Simulation summary

We ran r²SCAN+rVV10 on the reaction Ge-O + CH3OH → Ge-OCH3 + H-O of one molecule with one Ge-O bond in glassy GeO2 (mean value for 3 representative bonds) (remark: this method missed its lab check on reaction energies; a learned potential made the glass; at some sites the attacked bond doesn't fully break) and found that its energy of the product minus that of the free molecule plus the empty glass is 0.24 eV.
We ran r²SCAN+rVV10 on a gain peak (mostly the Si-H stretch of SiH bonded to three Si; the higher in wavenumber of 2 such) in the infrared difference spectrum (after less before, reacting groups only, field normal to the surface, 20 cm-1 line width) of the step Si-H* + Mo(NtBu)2(NMe2)2 → Si-Mo(NtBu)2(NMe2)* + HNMe2 on H-terminated Si(100)-(2×1) (one H per dimer atom) (in-plane cell area of 1.2 nm²) (remark: not checked against measurements; the product may have lower forms) and found that its gain in integrated IR intensity per cell, taken as that of one line of matching height is 15 km/mol.
When the aqueous reaction H2O + Si(OH)3(Si(OH)3) → SiH(OH)3 + Si(OH)4 (undissociated molecules at 1 mol/L in pure water, no explicit solvent) is calculated with DLPNO-CCSD(T)/CBS//B3LYP-D4 plus ωB97M-V/SMD solvation (remark: checked against only a few measurements), the ΔG of reaction (25 °C) is -141.4 kJ mol⁻¹.
When a Ga atom (bonded to 4 O; 3.29 Å from the defect) at an O vacancy (charge 0; the missing O was bonded to 2 In and 2 Ga; nearest metals In at 1.8 Å, Ga at 2.1 Å, Ga at 2.1 Å, In at 2.6 Å and Ga at 3.3 Å) in indium gallium oxide (amorphous, 1 In per 2 Ga) is calculated with r²SCAN (remark: such values missed their lab check; a learned potential made the glass), the nuclear quadrupole coupling constant C_Q of ⁷¹Ga is 13.2 MHz and the quadrupolar asymmetry is 0.62.
When La on Ga's site in Ga3AlP4 in P-43m (an ordered alloy) is calculated with r²SCAN, the no. of unpaired e⁻ (charge +1) is 1, the no. of unpaired e⁻ (charge 0) is 0.0 and the local magnetic moment on the La atom in charge state +1, within its PAW sphere is 0.07 μB.
When a C atom (in CH3; bonded to 3 H, and to Mg of the surface) of the adsorbed product of the step AlMe3 → AlMe2* + Me* on pristine MgO (100) facet (surface coverage 0.71 nm⁻²) is calculated with r²SCAN ΔSCF on r²SCAN+rVV10 geometries (remark: not checked against measurements; the product may have lower forms), the C 1s core-level shift (CLS) referenced to C coordinated by 3 H and Al in the free AlMe3 molecule is -3.61 eV, the initial-state component of the C 1s chemical shift with respect to C with one Al and 3 H neighbours in trimethylaluminium vapour is -2.47 eV and the final-state relaxation contribution to the C 1s BE shift with respect to the C atom bonded to 3 H and Al in the gas-phase trimethylaluminium molecule is -1.14 eV.
We ran HSE06 on Ru in an interstitial position (Ru_i) in magnesium aluminate spinel and found that its closest ruthenium–oxygen distance, charge state -2 is 2.06 Å.
When Bi on Ta's site in amorphous TaB2 (mean over sites) is calculated with PBEsol on r²SCAN geometries (remark: not checked against measurements; a learned potential made the glass; only 1 site gave a value; sites were chosen for an easy hop of the host's atom), the vacancy-hop activation energy relative to Ta self-diffusion (migration barrier difference minus binding energy) is -1.35 eV.
We ran PBEsol on r²SCAN geometries on Sc diffusion via vacancies in Ta2N (ditantalum nitride) in P-31m (substitutional on the Ta site, paired with V_Ta) (remark: the same calculation in r2SCAN missed its lab check) and found that its activation energy of diffusion at a fixed vacancy concentration is 3.76 eV.
When the Zr–La complex (Zr_Hf–La_Hf) in m-hafnium oxide (total spin moment of 2 μB in the +1 charge state and 1 μB in the 0 charge state) is calculated with DD-r²SCAN, the mass-weighted lattice relaxation ΔQ between the +1 and 0 charge states is 2.62 amu^½ Å and the largest single-atom relaxation between charge states +1 and 0 is 0.34 Å.
When an ordered monolayer of the carboxylic acid C9H18O2 (R-COOH → RCOO* + ½ H2, R = octyl) on pristine (111) facet of Ni (packing density 5.5 molecules/nm², 2 per supercell) is calculated with optB88-vdW on rev-vdW-DF2 geometries (remark: this kind of calculation missed its lab check; such changes were mostly too negative; noisy by about 0.05 eV), the Φ_coated − Φ_uncoated is -1.49 eV.
When gas-phase ligand exchange between Co(CH2CHCH2)(CO)3 and AlH(CH3)2 to form CoH(CO)3 and Al(CH2CHCH2)(CH3)2 is calculated with transition-state theory with Eckart tunneling on ωB97M-V//ωB97X-D3(BJ) (ωB97X-V for some structures) (remark: not checked against measurements), the log10(k_∞/cm³ molecule⁻¹ s⁻¹) at 100 °C is -21.7, the log10(k_∞/cm³ molecule⁻¹ s⁻¹) at 200 °C is -20.2, the log10(k_∞/cm³ molecule⁻¹ s⁻¹) at 300 °C is -19.2 and the log10(k_∞/cm³ molecule⁻¹ s⁻¹) at 400 °C is -18.4.
We ran PBEsol on HSE06 geometries on the F–F complex (F_O–F_O) in rutile (titanium dioxide) (charge 0, spin 1, about C2 symmetry, nucleus: O with 3 Ti at 1.89 to 2.03 Å, 2.03 Å from the atom with the most spin, mean of 2 alike) and found that its ¹⁷O isotropic hyperfine coupling constant is 1.88 MHz, its axial component of the ¹⁷O hyperfine tensor, (A∥ − A_iso)/2 is -0.72 MHz, its nuclear quadrupole coupling constant of ¹⁷O is 1.00 MHz and its atomic spin population (Voronoi partitioning) is 0.009 electrons.
When NO adsorbed on Rh(111) precovered with 1.9 acac per nm² (1.57 nm² cell, acac: acetylacetonate) is calculated with optB88-vdW//rev-vdW-DF2 (remark: the same calculation in rev-vdW-DF2 missed its lab check on clean surfaces; the clean surface's cell may differ in width), the E_ads − E_ads(clean surface), positive if weaker is -0.10 eV.
When the reactant complex of the gas-phase oxidative addition Rh(EtCp) + H2O → RhH(EtCp)(OH) (on the triplet surface) is calculated with ωB97X-D3(BJ), the O–H separation for the bond that undergoes scission in the reaction is 0.97 Å, the Mayer bond order of the reaction's scissile O–H bond is 0.97, the r(Rh–O) for the bond made in the reaction is 2.28 Å, the Rh–O Mayer BO (bond made in the reaction) is 0.23, the r(Rh–H) for the bond made in the reaction is 2.70 Å and the Rh–H Mayer BO (bond made in the reaction) is 0.00.
We ran LAK ΔSCF on r²SCAN geometries on an In atom (with a share of the trapped electrons; neighbours O at 2.07, 2.11, 2.26 and 2.28 Å; nearest metal In at 3.14 Å; 1.95 Å from the defect) at an O vacancy (charge 0; the missing O was bonded to 4 In; nearest metals In at 2.0 Å, In at 2.2 Å, In at 2.5 Å, In at 2.5 Å and In at 3.4 Å) in non-crystalline In2O3 (remark: not checked against measurements; a learned potential made the glass; it may ionize in a larger cell) and found that its ΔBE(In 3d) relative to the In mean in the defect-free film is -0.71 eV.
We ran r²SCAN on the H–H complex (H_i–H_i) in alpha-tin monoxide in P4/nmm (charge +2, C1 symmetry, local vibrational mode: the 2nd highest of 6, mainly a stretch of O-H) (remark: the structure may be metastable in r2SCAN) and found that its harmonic frequency ω is 3246 cm^-1, its ω_harm (H → D at both defect H sites) is 2364 cm^-1 and its ¹⁸O-labelled mode wavenumber in the harmonic approximation (label replacing one ¹⁶O at 0.99 Å from the H of the defect) is 3235 cm^-1.
We ran HISS on a Ti substitutional on Ga (Ti_Ga) in beta-gallium oxide (Ga sublattice position coordinated by 6 O atoms, mean separation 2.00 Å, total spin magnetization 0 μB (charge state +1), 1 μB (charge state 0)) (remark: such values missed their lab check) and found that its energy released on relaxing charge state +1 from the equilibrium geometry of charge state 0 to its own is 1.17 eV, its Huang-Rhys parameter for charge state +1, from the relaxed geometry of charge state 0 is 19, its effective phonon energy at charge +1, +1/0 configuration coordinate is 57 meV, its energy released on relaxing charge state 0 from the equilibrium geometry of charge state +1 to its own is 1.21 eV, its Huang-Rhys parameter for charge state 0, from the relaxed geometry of charge state +1 is 21 and its effective phonon energy at charge 0, +1/0 configuration coordinate is 54 meV.
We ran r²SCAN on r²SCAN+rVV10 geometries on an O atom (in C4H9O; bonded to C, and to Si of the surface) of reacted tBuOH (split into C4H9O (on Si) and H (on Ge)) on Si0.5Ge0.5(100)(2×1) surface with one hydrogen atom bonded to each end of every dimer (surface coverage 0.82 nm⁻²) (remark: one random arrangement of the alloy; other products may be lower) and found that its ground-state QTAIM charge of O is -1.39 e, its q_Bader(O) with the core hole (hole charge included) is -0.81 e and its number of electrons gained by the adsorbate on core-hole formation from Bader analysis, which overestimates the charge transfer is 0.20.
We ran r²SCAN on an O atom (bonded to 2 In and 1 Ga; 3.76 Å from the defect) at an O vacancy with one H 4.2 Å away (charge -1; as H on metal; the missing O was bonded to 2 In and 1 Zn; the metals nearest to the vacant site are In at 1.6 Å, In at 1.8 Å, Zn at 2.2 Å, Zn at 2.6 Å and In at 3.4 Å) in reduced-density amorphous InGaZnO4 (ρ = 5.24 g cm⁻³) (remark: not checked against measurements; a learned potential made the glass; metals trap two of the electrons, and in HSE06 such forms are almost never as stable as charge +1; without the cell's charged background, about 0.2 eV higher per unit of positive charge; with the core hole its sign may differ) and found that its initial-state ΔBE(O 1s) vs. the O mean in the defect-free film is 0.25 eV and its initial-state O 1s core-level shift (CLS) from the same atom's binding energy in the pristine structure is -0.05 eV.
We ran HSE06 on the vacancy–N complex (Va_O–N_O) in θ-alumina in C2/m (charge 0, spin 1/2, on the O site with 3 Al at a mean 1.83 Å and the O site with 4 Al at a mean 1.93 Å, about Cs symmetry, nucleus: N with 4 Al at 1.83 to 1.92 Å, part of the defect, 4.12 Å from the atom with the most spin) (remark: this charge is never the stable one) and found that its ¹⁴N isotropic hyperfine coupling constant is 10.5 MHz, its dipolar hyperfine coupling T of ¹⁴N (A∥ = A_iso + 2T) is 1.99 MHz, its ¹⁴N nuclear quadrupole coupling constant is 1.20 MHz, its η_EFG is 0.63, its atomic spin population (Voronoi partitioning) is 0.039 electrons and its local s-channel spin population (PAW-sphere projection) is 0.004 electrons.
When the P–B complex (P_Si–B_C) in 4H-silicon carbide in P6_3mc (4H polytype, charge 0, C3v symmetry, atom: the defect's B, with 1 P and 3 Si as neighbours) is calculated with r²SCAN, the single-atom spring constant k_max along the stiffest direction with all other atoms clamped is 27.2 eV/Å², the on-site IFC (intermediate axis, other atoms fixed) is 25.4 eV/Å² and the minimum principal value of the onsite force-constant tensor Φ_ii (all other atoms clamped) is 25.3 eV/Å².
We ran optB88-vdW//rev-vdW-DF2 on MoCp2Cl2 adsorbed on Mo(110) precovered with 24.0 B per nm² (in-plane cell area 1.75 nm²) (remark: the same calculation in rev-vdW-DF2 missed its lab check on clean surfaces; the search may have missed a lower arrangement of the layer) and found that its adsorption energy ΔE_ads (exothermic negative) is -2.13 eV.
We ran LAK on r²SCAN geometries on an O atom (bonded to 1 In, 1 Ga and 1 Zn; 1.67 Å from the defect) at interstitial H (charge +1; as a hydroxyl; nearest metals Ga at 2.2 Å, Ga at 2.4 Å, Zn at 2.5 Å, In at 3.0 Å and In at 3.0 Å) in non-crystalline In–Ga–Zn oxide with [In]:[Ga]:[Zn] = 3:2:1 (remark: such values missed their lab check; a learned potential made the glass) and found that its ¹⁷O quadrupolar coupling constant C_Q is -3.45 MHz.